Computed values

compound  space group  system  method  remark  energy of defect formation with the Fermi level at the gap centre [eV]
rhombohedral LiNbO$_{3}$  R3c  titanium replacing lithium, in the growth limit that most favours this defect  r²SCAN with HSE06 band edges  further charges may be stable  -3.72